Calculated properties

LAK on r2SCAN geometries run on a-InGaO (In:Ga = 2:1), O atom (bonded to 3 In at 2.08 to 2.19 Å), pristine, quenched model 8 (remark: such values missed their lab check; a learned potential made the glass) finished: ¹⁷O C_Q = 2.29 MHz
DFT (r2SCAN) run on amorphous In-Ga-Zn-O (In:Ga:Zn = 2:3:1), O atom (bonded to 2 In and 1 Ga; 2.63 Å from the defect) at an O vacancy with one H 3.4 Å away (charge -1; as H on metal; the missing O was bonded to 2 In, 1 Ga and 1 Zn; the metals nearest to the vacant site are In at 1.5 Å, In at 1.8 Å, In at 2.6 Å, In at 2.8 Å and Ga at 3.4 Å) (remark: such values missed their lab check; a learned potential made the glass; metals trap two of the electrons, and in HSE06 such forms are almost never as stable as charge +1) finished: ¹⁷O C_Q = 4.08 MHz, EFG asymmetry parameter η = 0.69
LAK on r2SCAN geometries run on low-density a-InGaZnO₄ (ρ = 5.24 g/cm³), O atom (bonded to 2 In and 1 Zn; 3.59 Å from the defect) at an O vacancy with one H 2.5 Å away (charge -1; as H on metal; the missing O was bonded to 2 In and 2 Zn; the metals nearest to the vacant site are In at 1.7 Å, Zn at 1.8 Å, In at 2.1 Å, Zn at 2.3 Å and Ga at 3.4 Å) (remark: such values missed their lab check; a learned potential made the glass; it may ionize in a larger cell; metals trap two of the electrons, and in HSE06 such forms are almost never as stable as charge +1) finished: ¹⁷O C_Q = 4.30 MHz
HSE06 on r2SCAN geometries run on a-InZnO (In:Zn = 1:3), O atom (bonded to 1 In and 3 Zn; 3.35 Å from the defect) (the lower in coupling of 2 such) at an O vacancy holding one H (charge -1; as H on metal; the missing O was bonded to 1 In and 3 Zn; nearest metals Zn at 1.5 Å, Zn at 1.9 Å, In at 2.2 Å, Zn at 2.7 Å and Zn at 2.9 Å) (remark: such values missed their lab check; a learned potential made the glass; it may ionize in a larger cell; metals trap two of the electrons, and in HSE06 such forms are almost never as stable as charge +1) finished: ¹⁷O C_Q = -3.01 MHz
LAK on r2SCAN geometries run on amorphous Ga-Zn oxide (Ga:Zn = 5:1), O atom (bonded to 3 Ga; 2.72 Å from the defect) at an O vacancy holding one H (charge -1; as H on metal; the missing O was bonded to 3 Ga; nearest metals Ga at 1.5 Å, Ga at 1.5 Å, Ga at 1.8 Å, Ga at 3.3 Å and Ga at 3.5 Å) (remark: such values missed their lab check; a learned potential made the glass; metals trap two of the electrons) finished: ¹⁷O C_Q = 5.30 MHz
DFT (r2SCAN) run on a-GaZnO (Ga:Zn = 2:1), O atom (bonded to 3 Ga and 1 Zn; to 2 Ga and 1 Zn without the defect; 3.12 Å from the defect) at an O vacancy (charge +2; the missing O was bonded to 2 Ga and 1 Zn; nearest metals Ga at 1.9 Å, Ga at 2.0 Å, Zn at 2.0 Å, Zn at 3.2 Å and Ga at 3.3 Å) (remark: such values missed their lab check; a learned potential made the glass; includes a lasting rearrangement of the glass) finished: ¹⁷O C_Q = -2.38 MHz, EFG asymmetry parameter η = 0.48
HSE06 on r2SCAN geometries run on a-InGaO (In:Ga = 1:5), O atom (bonded to 3 Ga; 3.02 Å from the defect) at interstitial H (charge -1; as H on metal; nearest metals Ga at 1.5 Å, In at 2.3 Å, Ga at 2.3 Å, Ga at 3.5 Å and Ga at 3.5 Å) (remark: such values missed their lab check; a learned potential made the glass; usually not the lowest form at this charge; includes a lasting rearrangement of the glass) finished: ¹⁷O C_Q = 5.42 MHz
HSE06 on r2SCAN geometries run on amorphous In-Ga-Zn-O (In:Ga:Zn = 3:1:2), O atom (bonded to 3 In and 1 Zn; 3.45 Å from the defect) at an O vacancy holding one H (charge -1; as H on metal; the missing O was bonded to 1 In and 2 Zn; nearest metals Zn at 1.8 Å, Zn at 2.0 Å, In at 2.1 Å, In at 3.3 Å and Ga at 3.4 Å) (remark: such values missed their lab check; a learned potential made the glass; it may ionize in a larger cell; metals trap two of the electrons, and in HSE06 such forms are almost never as stable as charge +1) finished: ¹⁷O C_Q = -1.82 MHz
DFT (r2SCAN) run on a-InGaO (In:Ga = 1:2), O atom (bonded to 2 In and 2 Ga; 3.16 Å from the defect) at an O vacancy holding two H (charge +2; as one H on metal and a hydroxyl; the missing O was bonded to 3 Ga; nearest metals Ga at 1.8 Å, Ga at 2.3 Å, Ga at 2.7 Å, Ga at 3.0 Å and Ga at 3.0 Å) (remark: such values missed their lab check; a learned potential made the glass; the sign means little, as η is near 1) finished: ¹⁷O C_Q = 2.28 MHz, EFG asymmetry parameter η = 0.99
LAK on r2SCAN geometries run on amorphous In-Ga-Zn-O (In:Ga:Zn = 1:3:2), O atom (bonded to 2 Ga and 1 Zn at 1.80 to 2.00 Å), pristine, quenched model 6 (remark: such values missed their lab check; a learned potential made the glass; the sign means little, as η is near 1) finished: ¹⁷O C_Q = 5.15 MHz
r2SCAN with semicore states run on amorphous In-Ga-Zn oxide (In:Ga:Zn = 3:1:1), O atom (bonded to 1 In and 3 Ga at 1.91 to 2.33 Å), defect-free, quenched sample 8 (remark: such values missed their lab check; a learned potential made the glass) finished: ¹⁷O C_Q = 3.32 MHz
LAK on r2SCAN geometries run on amorphous In-Ga-Zn-O (In:Ga:Zn = 2:1:1), O atom (bonded to 2 In and 1 Ga; to 3 In and 1 Ga without the defect; 2.74 Å from the defect) at an O vacancy holding one H (charge -1; as H on metal; the missing O was bonded to 3 In and 1 Zn; nearest metals In at 1.8 Å, In at 2.1 Å, Zn at 2.2 Å, In at 2.3 Å and Ga at 3.2 Å) (remark: such values missed their lab check; a learned potential made the glass; it may ionize in a larger cell; metals trap two of the electrons, and in HSE06 such forms are almost never as stable as charge +1) finished: ¹⁷O C_Q = 4.48 MHz
r2SCAN with semicore states run on amorphous Ga-Zn oxide (Ga:Zn = 1:2), O atom (bonded to 4 Zn at 1.92 to 2.10 Å), defect-free, quenched sample 6 (remark: such values missed their lab check; a learned potential made the glass) finished: ¹⁷O C_Q = 3.72 MHz
HSE06 on r2SCAN geometries run on amorphous In-Ga-Zn-O (In:Ga:Zn = 4:1:1), O atom (bonded to 4 In; 3.30 Å from the defect) at an O vacancy holding two H (charge +2; as one H on metal and a hydroxyl; the missing O was bonded to 4 In; nearest metals In at 2.1 Å, In at 2.3 Å, In at 2.5 Å, In at 2.6 Å and Ga at 3.3 Å) (remark: such values missed their lab check; a learned potential made the glass) finished: ¹⁷O C_Q = 3.22 MHz
DFT (r2SCAN) run on amorphous In-Ga-Zn-O (In:Ga:Zn = 4:2:3), O atom (neighbours Zn at 1.90 Å (which has 4 O), Zn at 1.94 Å (5 O), In at 2.23 Å (5 O); 2.6 Å from the defect) at interstitial H (charge -1; as H on metal; nearest metals Zn at 1.6 Å, In at 2.0 Å, Zn at 2.7 Å, Zn at 2.8 Å and Zn at 3.1 Å) (remark: such values missed their lab check; a learned potential made the glass; usually not the lowest form at this charge; includes a lasting rearrangement of the glass; the sign means little, as η is near 1) finished: ¹⁷O C_Q = 2.41 MHz, EFG asymmetry parameter η = 0.99
LAK on r2SCAN geometries run on amorphous In-Ga-Zn-O (In:Ga:Zn = 1:3:6), O atom (bonded to 1 In, 1 Ga and 2 Zn; 3.72 Å from the defect) at interstitial H (charge -1; as a hydroxyl; nearest metals Zn at 2.3 Å, Zn at 2.5 Å, Ga at 2.6 Å, Ga at 2.6 Å and Zn at 2.7 Å) (remark: such values missed their lab check; a learned potential made the glass; it may ionize in a larger cell; metals trap two of the electrons, and in HSE06 such forms are almost never as stable as charge +1) finished: ¹⁷O C_Q = 2.27 MHz
LAK on r2SCAN geometries run on amorphous In-Ga-Zn-O (In:Ga:Zn = 1:2:1), O atom (bonded to 2 In and 2 Zn; 3.32 Å from the defect) at an O vacancy (charge 0; the missing O was bonded to 1 In and 2 Ga; nearest metals Ga at 1.5 Å, Ga at 1.8 Å, In at 2.9 Å, In at 2.9 Å and Zn at 3.2 Å) (remark: such values missed their lab check; a learned potential made the glass) finished: ¹⁷O C_Q = -1.88 MHz
LAK on r2SCAN geometries run on amorphous In-Ga oxide (In:Ga = 3:1), O atom (bonded to 3 In; 3.45 Å from the defect) at an O vacancy holding one H (charge -1; as H on metal; the missing O was bonded to 3 In and 1 Ga; nearest metals In at 1.9 Å, In at 2.0 Å, Ga at 2.1 Å, In at 2.7 Å and Ga at 3.7 Å) (remark: such values missed their lab check; a learned potential made the glass; it may ionize in a larger cell; metals trap two of the electrons, and in HSE06 such forms are almost never as stable as charge +1; the sign means little, as η is near 1) finished: ¹⁷O C_Q = -2.49 MHz
LAK on r2SCAN geometries run on amorphous In-Zn oxide (In:Zn = 2:1), O atom (bonded to 2 In and 2 Zn at 2.02 to 2.13 Å), defect-free, quenched sample 6 (remark: such values missed their lab check; a learned potential made the glass) finished: ¹⁷O C_Q = -2.73 MHz
DFT (r2SCAN) run on amorphous In-Zn oxide (In:Zn = 5:1), O atom (neighbours Zn at 2.12 Å (which has 5 O), In at 2.13 Å (5 O), In at 2.14 Å (5 O), In at 2.21 Å (5 O); 2.67 Å from the defect) at interstitial H (charge -1; as H on metal; nearest metals In at 1.9 Å, In at 1.9 Å, In at 3.2 Å, In at 3.2 Å and In at 3.5 Å) (remark: such values missed their lab check; a learned potential made the glass; usually not the lowest form at this charge; includes a lasting rearrangement of the glass) finished: ¹⁷O C_Q = 2.82 MHz, EFG asymmetry parameter η = 0.49
DFT (r2SCAN) run on amorphous Ga2O3, O atom (bonded to 3 Ga; 2.84 Å from the defect) at an O vacancy (charge 0; the missing O was bonded to 3 Ga; nearest metals Ga at 1.4 Å, Ga at 1.5 Å, Ga at 2.3 Å, Ga at 3.3 Å and Ga at 3.3 Å) (remark: such values missed their lab check; a learned potential made the glass) finished: ¹⁷O C_Q = 5.38 MHz, EFG asymmetry parameter η = 0.40
r2SCAN with semicore states run on amorphous In-Ga-Zn-O (In:Ga:Zn = 3:2:1), O atom (bonded to 2 In and 2 Ga at 1.86 to 2.37 Å), pristine, quenched model 8 (remark: such values missed their lab check; a learned potential made the glass; the sign means little, as η is near 1) finished: ¹⁷O C_Q = -3.09 MHz
DFT (r2SCAN) run on amorphous In-Ga-Zn-O (In:Ga:Zn = 1:4:1), O atom (bonded to 3 Ga; 3.05 Å from the defect) at an O vacancy holding one H (charge -1; as H on metal; the missing O was bonded to 2 Ga; nearest metals Ga at 1.9 Å, Ga at 2.3 Å, Zn at 2.6 Å, Ga at 2.9 Å and Zn at 3.0 Å) (remark: such values missed their lab check; a learned potential made the glass; metals trap two of the electrons, and in HSE06 such forms are almost never as stable as charge +1; the sign means little, as η is near 1) finished: ¹⁷O C_Q = 3.30 MHz, EFG asymmetry parameter η = 0.95
LAK on r2SCAN geometries run on a-GaZnO (Ga:Zn = 1:5), O atom (bonded to 4 Zn; 3.60 Å from the defect) at interstitial H (charge -1; as a hydroxyl; nearest metals Zn at 2.5 Å, Zn at 2.5 Å, Zn at 2.6 Å, Zn at 2.6 Å and Zn at 2.9 Å) (remark: such values missed their lab check; a learned potential made the glass; it may ionize in a larger cell; metals trap two of the electrons, and in HSE06 such forms are almost never as stable as charge +1; includes a lasting rearrangement of the glass) finished: ¹⁷O C_Q = -2.25 MHz